Relaxed structures from a DFT study of SiH2SiH2 adsorbed on Si-terminated Mo3Si(110) precovered with 17.7 F per nm²

They can include metastable forms and reference structures, such as a clean host or a free molecule. Learned potentials proposed many of the starting structures, and made any amorphous part.

A slab (F24H4Mo48Si26), relaxed in rev-vdW-DF2 with the first 32 atoms held:
102
Lattice="11.9807 0 0 -3.9936 11.2955 0 0 0 25" pbc="T T F"
Si 5.99 0 6
Si 9.984 1.412 6
Si 1.997 2.824 6
Si 5.99 4.236 6
Si -1.997 5.648 6
Si 1.997 7.06 6
Si 5.99 8.472 6
Si -1.997 9.884 6
Mo 0.499 0.706 6.865
Mo 3.494 0.706 6.865
Mo -0.499 3.53 6.865
Mo 8.486 3.53 6.865
Mo 4.493 6.354 6.865
Mo 7.488 6.354 6.865
Mo 0.499 9.178 6.865
Mo 3.494 9.178 6.865
Mo 7.987 0.706 7.729
Mo 5.99 2.118 7.729
Mo 3.994 3.53 7.729
Mo 1.997 4.942 7.729
Mo 0 6.354 7.729
Mo -1.997 7.766 7.729
Mo 7.987 9.178 7.729
Mo 5.99 10.589 7.729
Mo 1.498 2.118 8.594
Mo 10.483 2.118 8.594
Mo 6.489 4.942 8.594
Mo 9.485 4.942 8.594
Mo 2.496 7.766 8.594
Mo 5.491 7.766 8.594
Mo -1.498 10.589 8.594
Mo 1.498 10.589 8.594
Si 4.002 1.431 9.418
Si 7.972 2.81 9.418
Si 0.008 4.255 9.416
Si 3.979 5.634 9.416
Si 7.996 7.079 9.418
Si -0.015 8.457 9.417
Si 4.002 9.903 9.417
Si 7.972 11.281 9.418
Mo 9.452 0.639 10.395
Mo 6.542 0.758 10.395
Mo 5.46 3.462 10.395
Mo 2.549 3.581 10.393
Mo 1.467 6.286 10.395
Mo -1.445 6.406 10.394
Mo -2.527 9.112 10.395
Mo 6.542 9.23 10.394
Mo 1.992 0.673 11.084
Mo 0.028 2.132 11.077
Mo 9.978 3.494 11.079
Mo 8.018 4.958 11.084
Mo 5.986 6.32 11.078
Mo 4.026 7.783 11.08
Mo 1.992 9.145 11.079
Mo 0.03 10.606 11.079
Mo 4.362 1.946 11.982
Mo 7.606 2.299 11.982
Mo 0.367 4.766 11.977
Mo 3.616 5.122 11.976
Mo 8.354 7.595 11.981
Mo -0.381 7.949 11.979
Mo 4.361 10.418 11.982
Mo 7.606 10.771 11.981
Si 10.254 2.005 13.208
Si 1.536 2.361 13.202
Si 6.267 4.826 13.206
Si 9.506 5.196 13.208
Si 2.264 7.66 13.196
Si 5.514 8.016 13.214
Si -1.727 10.48 13.212
Si 1.525 10.838 13.212
F 10.617 0.41 13.704
F 3.158 2.565 13.709
F 6.622 3.231 13.706
F -0.844 5.384 13.7
F 2.635 6.058 13.7
F 7.14 8.204 13.703
F -1.362 8.883 13.703
F 3.15 11.029 13.704
F 5.216 1.121 13.816
F 8.666 1.766 13.816
F 1.227 3.946 13.808
F 4.674 4.59 13.815
F 9.212 6.775 13.819
F 0.677 7.407 13.813
F 5.213 9.594 13.819
F -3.316 10.235 13.816
F 1.053 1.606 14.531
F 10.825 2.714 14.528
F 9.041 4.427 14.536
F 6.829 5.536 14.528
F 5.039 7.243 14.537
F 2.831 8.354 14.526
F 1.047 10.064 14.53
F -1.158 11.186 14.532
H 3.113 4.077 16.483
H -0.583 4.394 16.633
Si 2.46 5.384 16.744
Si 0.309 5.51 17.031
H 3.356 6.501 17.127
H -0.338 6.827 17.256

A slab (F24H4Mo48Si26), relaxed in rev-vdW-DF2 with the first 32 atoms held:
102
Lattice="11.9807 0 0 -3.9936 11.2955 0 0 0 25" pbc="T T F"
Si 5.99 0 6
Si 9.984 1.412 6
Si 1.997 2.824 6
Si 5.99 4.236 6
Si -1.997 5.648 6
Si 1.997 7.06 6
Si 5.99 8.472 6
Si -1.997 9.884 6
Mo 0.499 0.706 6.865
Mo 3.494 0.706 6.865
Mo -0.499 3.53 6.865
Mo 8.486 3.53 6.865
Mo 4.493 6.354 6.865
Mo 7.488 6.354 6.865
Mo 0.499 9.178 6.865
Mo 3.494 9.178 6.865
Mo 7.987 0.706 7.729
Mo 5.99 2.118 7.729
Mo 3.994 3.53 7.729
Mo 1.997 4.942 7.729
Mo 0 6.354 7.729
Mo -1.997 7.766 7.729
Mo 7.987 9.178 7.729
Mo 5.99 10.589 7.729
Mo 1.498 2.118 8.594
Mo 10.483 2.118 8.594
Mo 6.489 4.942 8.594
Mo 9.485 4.942 8.594
Mo 2.496 7.766 8.594
Mo 5.491 7.766 8.594
Mo -1.498 10.589 8.594
Mo 1.498 10.589 8.594
Si 4.002 1.431 9.418
Si 7.972 2.809 9.418
Si 0.008 4.255 9.418
Si 3.978 5.633 9.417
Si 7.995 7.078 9.417
Si -0.015 8.458 9.418
Si 4.002 9.902 9.416
Si 7.972 11.282 9.416
Mo 9.453 0.639 10.393
Mo 6.541 0.758 10.394
Mo 5.46 3.463 10.394
Mo 2.549 3.582 10.394
Mo 1.466 6.287 10.394
Mo -1.444 6.405 10.395
Mo -2.526 9.11 10.394
Mo 6.543 9.229 10.395
Mo 1.992 0.673 11.078
Mo 0.033 2.136 11.08
Mo 9.979 3.493 11.084
Mo 8.02 4.958 11.079
Mo 5.985 6.318 11.083
Mo 4.022 7.78 11.076
Mo 1.99 9.143 11.081
Mo 0.03 10.606 11.084
Mo 4.361 1.947 11.981
Mo 7.604 2.3 11.981
Mo 0.368 4.771 11.982
Mo 3.611 5.124 11.981
Mo 8.356 7.592 11.978
Mo -0.382 7.947 11.982
Mo 4.359 10.417 11.977
Mo 7.608 10.773 11.978
Si 10.245 2.017 13.213
Si 1.523 2.375 13.212
Si 6.257 4.842 13.215
Si 9.513 5.197 13.209
Si 2.268 7.663 13.214
Si 5.53 8.027 13.179
Si -1.717 10.476 13.203
Si 1.524 10.845 13.211
F 10.614 0.418 13.697
F 3.149 2.563 13.702
F 6.62 3.246 13.7
F -0.844 5.39 13.703
F 2.632 6.067 13.703
F 7.153 8.22 13.695
F -1.369 8.88 13.707
F 3.151 11.033 13.701
F 5.218 1.129 13.817
F 8.659 1.768 13.822
F 1.222 3.953 13.819
F 4.669 4.601 13.822
F 9.207 6.775 13.818
F 0.68 7.42 13.819
F 5.223 9.605 13.807
F -3.314 10.245 13.815
F 1.049 1.601 14.534
F 10.82 2.712 14.537
F 9.034 4.425 14.527
F 6.826 5.545 14.539
F 5.061 7.274 14.527
F 2.843 8.364 14.536
F 1.05 10.072 14.532
F -1.16 11.184 14.529
H 11.236 0.31 16.64
H -2.91 9.885 16.817
Si 6.145 8.625 17.014
Si 7.634 10.217 16.988
H 4.706 8.947 17.174
H 6.543 7.233 17.34

A slab (F24H4Mo48Si26), relaxed in rev-vdW-DF2 with the first 32 atoms held:
102
Lattice="11.9807 0 0 -3.9936 11.2955 0 0 0 25" pbc="T T F"
Si 5.99 0 6
Si 9.984 1.412 6
Si 1.997 2.824 6
Si 5.99 4.236 6
Si -1.997 5.648 6
Si 1.997 7.06 6
Si 5.99 8.472 6
Si -1.997 9.884 6
Mo 0.499 0.706 6.865
Mo 3.494 0.706 6.865
Mo -0.499 3.53 6.865
Mo 8.486 3.53 6.865
Mo 4.493 6.354 6.865
Mo 7.488 6.354 6.865
Mo 0.499 9.178 6.865
Mo 3.494 9.178 6.865
Mo 7.987 0.706 7.729
Mo 5.99 2.118 7.729
Mo 3.994 3.53 7.729
Mo 1.997 4.942 7.729
Mo 0 6.354 7.729
Mo -1.997 7.766 7.729
Mo 7.987 9.178 7.729
Mo 5.99 10.589 7.729
Mo 1.498 2.118 8.594
Mo 10.483 2.118 8.594
Mo 6.489 4.942 8.594
Mo 9.485 4.942 8.594
Mo 2.496 7.766 8.594
Mo 5.491 7.766 8.594
Mo -1.498 10.589 8.594
Mo 1.498 10.589 8.594
Si 4.002 1.431 9.418
Si 7.972 2.809 9.418
Si 0.008 4.255 9.418
Si 3.978 5.633 9.417
Si 7.995 7.078 9.416
Si -0.015 8.458 9.418
Si 4.002 9.902 9.416
Si 7.972 11.282 9.416
Mo 9.453 0.639 10.393
Mo 6.541 0.758 10.394
Mo 5.46 3.463 10.394
Mo 2.549 3.582 10.394
Mo 1.466 6.287 10.394
Mo -1.444 6.405 10.395
Mo -2.526 9.11 10.394
Mo 6.543 9.23 10.395
Mo 1.992 0.673 11.078
Mo 0.033 2.136 11.08
Mo 9.979 3.494 11.083
Mo 8.02 4.958 11.079
Mo 5.985 6.317 11.083
Mo 4.022 7.78 11.076
Mo 1.99 9.143 11.081
Mo 0.03 10.606 11.084
Mo 4.361 1.947 11.981
Mo 7.604 2.3 11.981
Mo 0.368 4.771 11.982
Mo 3.611 5.124 11.981
Mo 8.356 7.592 11.977
Mo -0.382 7.947 11.983
Mo 4.359 10.417 11.977
Mo 7.608 10.774 11.978
Si 10.246 2.017 13.213
Si 1.524 2.375 13.211
Si 6.257 4.843 13.215
Si 9.513 5.198 13.208
Si 2.269 7.664 13.214
Si 5.53 8.028 13.178
Si -1.717 10.477 13.203
Si 1.524 10.845 13.211
F 10.615 0.418 13.697
F 3.15 2.563 13.702
F 6.621 3.246 13.7
F -0.843 5.39 13.703
F 2.633 6.067 13.703
F 7.154 8.22 13.695
F -1.368 8.881 13.707
F 3.151 11.033 13.701
F 5.219 1.129 13.817
F 8.659 1.768 13.822
F 1.223 3.953 13.819
F 4.669 4.601 13.822
F 9.208 6.776 13.818
F 0.681 7.42 13.819
F 5.224 9.606 13.808
F -3.314 10.245 13.815
F 1.049 1.601 14.532
F 10.82 2.712 14.537
F 9.034 4.425 14.527
F 6.826 5.546 14.539
F 5.062 7.275 14.528
F 2.843 8.365 14.537
F 1.05 10.072 14.531
F -1.16 11.184 14.529
H 11.31 0.245 16.619
H -2.89 9.765 16.811
Si 6.128 8.598 17.012
Si 7.665 10.144 16.981
H 4.698 8.965 17.167
H 6.481 7.198 17.352

A slab (F24H4Mo48Si26), relaxed in rev-vdW-DF2 with the first 32 atoms held:
102
Lattice="11.9807 0 0 -3.9936 11.2955 0 0 0 25" pbc="T T F"
Si 5.99 0 6
Si 9.984 1.412 6
Si 1.997 2.824 6
Si 5.99 4.236 6
Si -1.997 5.648 6
Si 1.997 7.06 6
Si 5.99 8.472 6
Si -1.997 9.884 6
Mo 0.499 0.706 6.865
Mo 3.494 0.706 6.865
Mo -0.499 3.53 6.865
Mo 8.486 3.53 6.865
Mo 4.493 6.354 6.865
Mo 7.488 6.354 6.865
Mo 0.499 9.178 6.865
Mo 3.494 9.178 6.865
Mo 7.987 0.706 7.729
Mo 5.99 2.118 7.729
Mo 3.994 3.53 7.729
Mo 1.997 4.942 7.729
Mo 0 6.354 7.729
Mo -1.997 7.766 7.729
Mo 7.987 9.178 7.729
Mo 5.99 10.589 7.729
Mo 1.498 2.118 8.594
Mo 10.483 2.118 8.594
Mo 6.489 4.942 8.594
Mo 9.485 4.942 8.594
Mo 2.496 7.766 8.594
Mo 5.491 7.766 8.594
Mo -1.498 10.589 8.594
Mo 1.498 10.589 8.594
Si 4.002 1.431 9.418
Si 7.972 2.81 9.418
Si 0.008 4.255 9.416
Si 3.979 5.634 9.416
Si 7.996 7.079 9.418
Si -0.015 8.457 9.417
Si 4.002 9.903 9.417
Si 7.972 11.281 9.418
Mo 9.453 0.639 10.395
Mo 6.542 0.757 10.395
Mo 5.461 3.462 10.394
Mo 2.549 3.581 10.393
Mo 1.467 6.286 10.395
Mo -1.445 6.406 10.394
Mo -2.527 9.112 10.394
Mo 6.542 9.229 10.394
Mo 1.991 0.672 11.085
Mo 0.029 2.133 11.077
Mo 9.978 3.493 11.08
Mo 8.018 4.958 11.083
Mo 5.985 6.319 11.079
Mo 4.027 7.784 11.08
Mo 1.992 9.144 11.08
Mo 0.031 10.607 11.079
Mo 4.362 1.946 11.982
Mo 7.606 2.299 11.982
Mo 0.367 4.766 11.977
Mo 3.615 5.122 11.976
Mo 8.355 7.595 11.981
Mo -0.381 7.949 11.979
Mo 4.361 10.418 11.982
Mo 7.605 10.771 11.981
Si 10.251 2.008 13.209
Si 1.535 2.363 13.202
Si 6.264 4.829 13.207
Si 9.505 5.198 13.209
Si 2.26 7.664 13.197
Si 5.513 8.017 13.214
Si -1.73 10.483 13.214
Si 1.523 10.84 13.212
F 10.615 0.413 13.702
F 3.156 2.565 13.708
F 6.619 3.234 13.704
F -0.845 5.385 13.7
F 2.632 6.061 13.697
F 7.139 8.204 13.702
F -1.365 8.886 13.701
F 3.149 11.03 13.703
F 5.215 1.123 13.817
F 8.663 1.768 13.818
F 1.227 3.948 13.809
F 4.671 4.593 13.817
F 9.211 6.777 13.82
F 0.674 7.41 13.816
F 5.213 9.595 13.82
F -3.319 10.238 13.818
F 1.052 1.608 14.531
F 10.823 2.715 14.529
F 9.04 4.428 14.536
F 6.827 5.537 14.53
F 5.037 7.244 14.537
F 2.829 8.355 14.528
F 1.046 10.066 14.53
F -1.159 11.187 14.533
H 3.127 4.081 16.483
H -0.569 4.386 16.63
Si 2.47 5.386 16.748
Si 0.319 5.503 17.033
H 3.362 6.504 17.136
H -0.333 6.817 17.264

A slab (F24H4Mo48Si26), relaxed in rev-vdW-DF2 with the first 32 atoms held:
102
Lattice="11.9807 0 0 -3.9936 11.2955 0 0 0 25" pbc="T T F"
Si 5.99 0 6
Si 9.984 1.412 6
Si 1.997 2.824 6
Si 5.99 4.236 6
Si -1.997 5.648 6
Si 1.997 7.06 6
Si 5.99 8.472 6
Si -1.997 9.884 6
Mo 0.499 0.706 6.865
Mo 3.494 0.706 6.865
Mo -0.499 3.53 6.865
Mo 8.486 3.53 6.865
Mo 4.493 6.354 6.865
Mo 7.488 6.354 6.865
Mo 0.499 9.178 6.865
Mo 3.494 9.178 6.865
Mo 7.987 0.706 7.729
Mo 5.99 2.118 7.729
Mo 3.994 3.53 7.729
Mo 1.997 4.942 7.729
Mo 0 6.354 7.729
Mo -1.997 7.766 7.729
Mo 7.987 9.178 7.729
Mo 5.99 10.589 7.729
Mo 1.498 2.118 8.594
Mo 10.483 2.118 8.594
Mo 6.489 4.942 8.594
Mo 9.485 4.942 8.594
Mo 2.496 7.766 8.594
Mo 5.491 7.766 8.594
Mo -1.498 10.589 8.594
Mo 1.498 10.589 8.594
Si 4.002 1.431 9.418
Si 7.972 2.81 9.418
Si 0.008 4.255 9.416
Si 3.978 5.634 9.417
Si 7.995 7.079 9.418
Si -0.015 8.458 9.416
Si 4.003 9.903 9.417
Si 7.972 11.281 9.418
Mo 9.453 0.639 10.394
Mo 6.542 0.758 10.395
Mo 5.461 3.463 10.395
Mo 2.549 3.581 10.394
Mo 1.467 6.286 10.394
Mo -1.445 6.406 10.393
Mo -2.528 9.112 10.394
Mo 6.542 9.229 10.394
Mo 1.991 0.672 11.084
Mo 0.029 2.134 11.078
Mo 9.978 3.493 11.08
Mo 8.02 4.959 11.084
Mo 5.986 6.317 11.079
Mo 4.026 7.783 11.084
Mo 1.993 9.147 11.076
Mo 0.031 10.607 11.081
Mo 4.361 1.947 11.983
Mo 7.605 2.299 11.982
Mo 0.366 4.767 11.978
Mo 3.615 5.123 11.978
Mo 8.354 7.596 11.981
Mo -0.381 7.949 11.977
Mo 4.36 10.419 11.981
Mo 7.605 10.771 11.981
Si 10.25 2.008 13.212
Si 1.532 2.362 13.203
Si 6.259 4.83 13.209
Si 9.501 5.2 13.213
Si 2.264 7.641 13.179
Si 5.507 8.018 13.215
Si -1.73 10.479 13.211
Si 1.518 10.838 13.214
F 10.615 0.412 13.702
F 3.152 2.566 13.708
F 6.619 3.234 13.703
F -0.849 5.385 13.697
F 2.622 6.046 13.696
F 7.134 8.207 13.7
F -1.363 8.883 13.701
F 3.145 11.027 13.703
F 5.212 1.121 13.819
F 8.662 1.766 13.819
F 1.217 3.945 13.814
F 4.669 4.592 13.818
F 9.207 6.778 13.822
F 0.673 7.404 13.806
F 5.206 9.596 13.822
F -3.318 10.235 13.817
F 1.05 1.601 14.529
F 10.821 2.713 14.533
F 9.037 4.427 14.537
F 6.827 5.54 14.527
F 5.034 7.247 14.54
F 2.816 8.335 14.527
F 1.049 10.063 14.536
F -1.159 11.184 14.532
H -0.547 4.815 16.627
H 1.697 3.691 16.825
Si 0.889 4.927 16.982
Si 1.87 6.873 17.014
H 1.07 8.114 17.158
H 3.31 6.982 17.351
